Computed values

Fe3Co2 in Pnma | DFT-PBE | crystallographic density Dx: 8.22 g/cc | energy relative to the most stable decomposition products: 18 meV/atom | atomisation energy per atom: 5.00 eV atom⁻¹ | Fermi-level density of states: 0.57 per eV per atom
Rb2NaGaP2 in Ibam | r2SCAN+rVV10 | crystallographic density Dx: 3.39 g/cc | atomisation energy per atom: 2.75 eV atom⁻¹